Compound, Symmetry, Case, Theory, Remark, Substitution energy [eV]
AlGaO3, "R3c, no. 161", "lead on the gallium site, 1-in-8 replacement", revPBE, doubtful: it includes the strain energy of another functional's geometry, 4.18
delafossite CuAlO2, R-3m, "Zn substituting for Al, under +0.8% of biaxial strain in the (0001) plane, 1 in 7", PBEsol, -, 4.79